DFT results

At the WC level, a neutral vacancy on the tin sublattice in rhombohedral SnSi₇ [R3m] (32-atom cell) (remark: doubtful: the moment doesn't fit the electron count, so bands are partly filled on this k-mesh) shows a net μ_spin per cell of 0.815 μB and a maximum site-projected spin moment of 0.060 μB.
According to DFT (PBE), a neutral molybdenum antisite on the selenium site (site 2 of 7) in monoclinic W₂Mo₂Se₇Te [Pm] (24-atom cell) has a net μ_spin per cell of 2 μB and a maximum site-projected spin moment of 1.951 μB.
According to DFT (PBEsol), nitrogen on the oxygen site in α-quartz GeO₂ (5.56% N) has a net μ_spin per cell of 1 μB.
At the DFT (r2SCAN) level, tungsten on the niobium site in NbFeSb half-Heusler (1 in 8) (remark: doubtful) shows a net μ_spin per cell of 0.258 μB and a maximum site-projected spin moment of 0.118 μB.
At the optB88-vdW level, nitrogen on the oxygen site (site 2 of 4) in hexagonal Ag₂InGaO₄ [P-6m2] (12.5% N) shows a net μ_spin per cell of 0.951 μB and a maximum site-projected spin moment of 0.456 μB.
According to PBE+D4, a neutral gallium antisite on the selenium site (site 1 of 2) in trigonal Ga₄TeSe₂S [P3m1] (32-atom cell) (remark: doubtful: the moment doesn't fit the electron count, so bands are partly filled on this k-mesh) has a net μ_spin per cell of 0.772 μB and a maximum site-projected spin moment of 0.146 μB.
At the r²SCAN+rVV10 level, tin on the phosphorus site (site 2 of 2) in orthorhombic Al₄P₃As [Amm2] (1 in 18) shows a net μ_spin per cell of 1 μB and a maximum site-projected spin moment of 0.118 μB.
According to DFT (PBEsol), a neutral vacancy on the antimony sublattice (site 4 of 5) in monoclinic Al₆Sb₅As [Pm] (24-atom cell) (remark: doubtful) has a net μ_spin per cell of 0.256 μB and a maximum site-projected spin moment of 0.017 μB.